When TlNaCu2Se2 in P-3m1 is calculated with r2SCAN, the density is 6.499 g/cm^3, the average nearest-neighbour interatomic distance is 2.654 Å, the length of lattice vector a is 4.103 Å and the mean bond length between the Tl site and its 12 nearest neighbours is 3.384 Å.

We ran r2SCAN on Hf3TiS8 in R-3m and found that its density is 5.244 g/cm^3, its average nearest-neighbour interatomic distance is 2.489 Å, its length of lattice vector a is 7.285 Å, its c-axis lattice parameter is 17.36 Å, its average nearest-neighbor distance around Ti (CN = 6) is 2.455 Å and its average nearest-neighbor distance around Hf (CN = 6) is 2.536 Å.

We ran r2SCAN on Cu4Zn2Pt in I4/mmm and found that its density is 9.880 g/cm^3, its average nearest-neighbour interatomic distance is 2.521 Å, its length of lattice vector a is 5.042 Å, its c-axis lattice parameter is 7.668 Å and its mean bond length between the Zn site and its 10 nearest neighbours is 2.599 Å.

We ran r2SCAN+D3(BJ) on In3TlH4Te4 in P1 and found that its density is 5.051 g/cm^3, its average nearest-neighbour interatomic distance is 2.120 Å, its length of lattice vector a is 4.352 Å, its unit-cell edge length b is 7.541 Å, its c-axis lattice parameter is 11.46 Å and its average distance from the Te site to its first coordination shell is 2.891 Å.

When Hf3ON in R3m is calculated with r2SCAN, the density is 13.52 g/cm^3, the average nearest-neighbour interatomic distance is 2.264 Å, the length of lattice vector a is 3.216 Å and the mean bond length between the O site and its 6 nearest neighbours is 2.307 Å.

We ran PBEsol on In2TlH3F6 in C2/m and found that its density is 4.053 g/cm^3, its average nearest-neighbour interatomic distance is 1.548 Å, its c-axis lattice parameter is 5.482 Å, its conventional unit-cell parameter β is 116.4 deg, its average nearest-neighbor distance around Tl (CN = 6) is 2.792 Å and its average nearest-neighbor distance around In (CN = 6) is 2.743 Å.

When VZr4HfN6 in P3m1 is calculated with r2SCAN (remark: not the ground state; doubtful), the density is 8.219 g/cm^3, the average nearest-neighbour interatomic distance is 2.232 Å, the length of lattice vector a is 3.200 Å, the c-axis lattice parameter is 15.46 Å and the mean bond length between the Zr site and its 6 nearest neighbours is 2.277 Å.

We ran r2SCAN on Pt4Ti3 in I4/mmm and found that its density is 13.77 g/cm^3, its average nearest-neighbour interatomic distance is 2.632 Å, its length of lattice vector a is 3.346 Å, its c-axis lattice parameter is 19.91 Å and its average distance from the Ti site to its first coordination shell is 2.907 Å.

We ran HSE06 on Ag3Li2NaC6 in R32 and found that its density is 3.215 g/cm^3, its average nearest-neighbour interatomic distance is 1.729 Å, its length of lattice vector a is 6.968 Å, its c-axis lattice parameter is 15.94 Å, its average nearest-neighbor distance around Li (CN = 6) is 2.310 Å and its average nearest-neighbor distance around Na (CN = 6) is 2.606 Å.

When InAl3Sb3As in P3m1 is calculated with r2SCAN, the density is 4.537 g/cm^3, the average nearest-neighbour interatomic distance is 2.620 Å, the length of lattice vector a is 4.333 Å, the c-axis lattice parameter is 14.31 Å and the mean bond length between the Sb site and its 4 nearest neighbours is 2.700 Å.

When TiN2O6F2 in P-3 is calculated with HSE06+D3, the density is 2.824 g/cm^3, the average nearest-neighbour interatomic distance is 1.396 Å, the length of lattice vector a is 4.604 Å, the c-axis lattice parameter is 6.724 Å and the mean bond length between the N site and its 4 nearest neighbours is 1.348 Å.

We ran r2SCAN on SnAlHf4C2 in P-6m2 and found that its density is 10.84 g/cm^3, its average nearest-neighbour interatomic distance is 2.458 Å, its length of lattice vector a is 3.298 Å, its c-axis lattice parameter is 14.37 Å and its mean bond length between the Hf site and its 3 nearest neighbours is 2.270 Å.

When GaAl3N3As in Cm is calculated with r2SCAN, the density is 4.226 g/cm^3, the average nearest-neighbour interatomic distance is 1.992 Å, the length of lattice vector a is 12.32 Å, the unit-cell edge length b is 3.334 Å, the c-axis lattice parameter is 5.757 Å and the conventional unit-cell parameter β is 117.2 deg.

When strontium oxyorthosilicate in I4/mcm is calculated with r2SCAN, the density is 4.830 g/cm^3, the average nearest-neighbour interatomic distance is 2.038 Å, the length of lattice vector a is 6.867 Å, the c-axis lattice parameter is 10.81 Å and the average nearest-neighbor distance around Sr (CN = 8) is 2.698 Å.

When MoTi2B6 in P6/mmm is calculated with r2SCAN, the density is 5.548 g/cm^3, the average nearest-neighbour interatomic distance is 1.948 Å, the length of lattice vector a is 5.268 Å, the c-axis lattice parameter is 3.195 Å and the mean bond length between the Mo site and its 12 nearest neighbours is 2.382 Å.

We ran PBEsol on In3Al2Bi2 in C2/m and found that its density is 7.604 g/cm^3, its average nearest-neighbour interatomic distance is 2.870 Å, its length of lattice vector a is 15.42 Å, its unit-cell edge length b is 5.158 Å, its c-axis lattice parameter is 4.487 Å and its conventional unit-cell parameter β is 92.58 deg.